- Cu2 Ge2 Sc1 Y1 (#156), lattice parameters set to YScAu2Ge2 values: SevenNet-l3i5 (machine-learned potential) lowest q = 0 optical phonon frequency ν_opt (minus sign if imaginary) 68.91 1/cm
- Bi1 I6 Rh1 (#5): rVV10 cell volume per atom 38.7 Å³/atom
- As1 Ca4 Cl1 Se2 (#139): vdW-DF (remark: doubtful) electron effective mass m* 0.47 m_0
- Cu2AlBSe4 (I-4), +3% uniaxial strain along [001], other dimensions held: evGW0@PBEsol computed bandgap 2.26 eV
- Al1 Cu1 Rh2 (#123): PBEsol shear sound speed (polycrystalline) 3.033 km/s, Debye temperature from elastic constants 432.4 K
- Ir2Ni (P-3m1), -2% uniaxial strain along [11-20]: MACE-MPA-0 (machine-learned potential) lowest q = 0 optical phonon frequency ν_opt (minus sign if imaginary) 88.69 1/cm
- Al3 Ga3 P2 Sb4 (#156): PET-MAD-S 1.6 (machine-learned potential) B_0 58 GPa
- Hf2 N1 Sn1 (#166): PET-MAD-S 1.6 (machine-learned potential) lowest q = 0 optical phonon frequency ν_opt (minus sign if imaginary) 69.19 1/cm
- silica (SiO2) (#141): PET-OMAD-S (machine-learned potential) B_0 230 GPa [experiment: SiO2 (amorphous): bulk modulus 38 GPa (293 K)]
- Cu2 Ge1 Mg1 Te4 (#121), (001) plane strained biaxially by +4.5%, remaining dimensions unchanged: PBEsol ΔE vs. the undeformed cell 35.53 meV/atom, average in-plane stress (σ_xx + σ_yy)/2 (tensile > 0) 4.117 GPa
- Cr3Ge (Pm-3n), -3% biaxial strain in the (111) plane: PBEsol lowest q = 0 optical phonon frequency ν_opt (minus sign if imaginary) 167.9 1/cm
- B2 C1 S1 (#122): PBEsol elastic stiffness constant C13 107.8 GPa, elastic stiffness constant C33 477.8 GPa, elastic stiffness constant C44 250.2 GPa, ν_VRH 0.130, polycrystalline longitudinal elastic wave velocity v_l 12.80 km/s, shear sound speed (polycrystalline) 8.353 km/s
- TiFeCoGa (F-43m), on the lattice of TiFeCoAl: LDA N(E) within ~0.2 eV of E_F 0.179 states/eV per atom, mean Fermi speed 2.423 10⁵ m/s, largest local magnetic moment (spin contribution) 0.000 μB
- tetragonal tungsten trioxide (#130), +1% equibiaxial strain in (001): r²SCAN+rVV10 computed bandgap 1.28 eV [experiment: unstrained WO3 (monoclinic, P21/c): band gap 2.8 eV]
- Cd1 S3 Te1 Zn3 (#8), uniaxially strained by -1.5% along [100]: revPBE0 lowest q = 0 optical phonon frequency ν_opt (minus sign if imaginary) 36.24 1/cm
- YB2C2 (I4/mcm): r²SCAN (remark: without LO-TO splitting) maximum zone-center phonon frequency (no LO-TO splitting) 1360 1/cm